TaNbC2 (P-6m2), biaxially strained by -2.4% in the (0001) plane | PET-OMat-S (machine-learned potential) | lowest optical phonon at the zone centre (negative if imaginary): 133.0 cm⁻¹